formula & symmetry & functional & remark & mixing energy relative to MgLa$_2$N$_2$ and ZnLa$_2$N$_2$ in the I4/mmm structure [meV atom⁻¹] \\
\hline
MgZnLa4N4 & Cmmm & DFT-PBEsol & doubtful: the cell and its end members may not have kept one structure & 8.534 \\